Calculated properties

bare (1̄11) surface of monoclinic ZrO₂, C atom (in C5HF6O2; bonded to O and 2 C; one of 2 alike) of reacted hexafluoroacetylacetone (enol) (split into C5HF6O2 (on Zr) and H (on O)), surface coverage 0.75 nm⁻²; r2SCAN+rVV10 (remark: other products may be lower); C-O bond distance 1.25 Å; shortest C–C bond length 1.40 Å; longest C–C bond length 1.54 Å; perpendicular height above the outermost heavy atom of the adsorbate-free substrate 2.0 Å
alpha-gallium nitride, Nb atom occupying a Ga lattice site (Nb_Ga), direction-averaged, q = +2, n_def = 1e20 cm⁻³, carrier-phonon scattering not included; r2SCAN + T-matrix and Boltzmann transport (remark: this method missed its lab check on dopants that give free carriers; the defect's scattering is probably a little low); reduction in lattice thermal conductivity at 300 K 36 %; thermal resistivity increment ΔW (300 K) 2.3 m K/kW
gas-phase reaction Hf(NEtMe)4 + HF → HfF(NEtMe)3 + HNEtMe; PBE0-D3(BJ); absolute wavenumber of the transition state's imaginary normal mode 75 cm⁻¹; d_TS(F-H), breaking bond 1.030 Å; d_TS(Hf-N), breaking bond 2.145 Å; N···H separation in the TS structure for the nascent bond 1.450 Å; Hf···F separation in the TS structure for the nascent bond 3.021 Å
gaseous SeOCl⁺, singlet, cation of: chlorooxoselenium; ωB97X-D3(BJ); zero-point energy E_ZP 0.119 eV
Ru (0001), bare, reaction Hf(NEtMe)4 → C12H31HfN4* + H* (by C-H scission; Hf(NEtMe)4 = tetrakis(ethylmethylamido)hafnium) at a full inhibitor layer of trimethoxy(propyl)silane (bound by Si(nPr)(OMe)3 → SiC6H15O3* + ½ H2; 1.9 per nm²), A = 1.57 nm², P = 10 Pa; transition-state theory on rev-vdW-DF2//r2SCAN+rVV10 (remark: not checked against measurements; an unconfirmed saddle; assumes that the H is carried off; the inhibitors move aside, over an unknown barrier; with estimated vibrations); common logarithm of the net per-site reaction rate in s⁻¹ at 150 °C, competition from other reactions ignored -11.4; common logarithm of the net per-site reaction rate in s⁻¹ at 250 °C, competition from other reactions ignored -10.6; common logarithm of the net per-site reaction rate in s⁻¹ at 350 °C, competition from other reactions ignored -10.0
amorphous oxide with a metal composition of In:Ga:Zn = 1:3:2, Ga atom (bonded to 4 O; 2.42 Å from the defect) at interstitial H (charge +1; as a hydroxyl; nearest metals Ga at 2.4 Å, In at 2.7 Å, In at 2.7 Å, Ga at 3.0 Å and Zn at 3.3 Å); HSE06 on r2SCAN geometries (remark: such values missed their lab check; a learned potential made the glass); C_Q (e²qQ/h) of ⁷¹Ga -21.5 MHz
diamond cubic Si (Fd-3m), interstitial B, charge 0, spin 1/2, about Cs symmetry, nucleus: Si with 4 Si at 2.32 to 2.38 Å, 4.58 Å from the atom with the most spin; PBEsol on HSE06 geometries (remark: this charge is never the stable one); net spin within the atom's Voronoi cell 0.033 electrons
a-InGaZnO₄ terminated by OH at an areal density of 6.9 nm⁻², band of the bend of OH bonded to Ga (the higher in wavenumber of 2 such; one mode per cell), cell area 1.2 nm²; rev-vdW-DF2 (remark: such values missed their lab check in r2SCAN+rVV10; one small patch, and a learned potential made the glass); harmonic frequency 867 cm⁻¹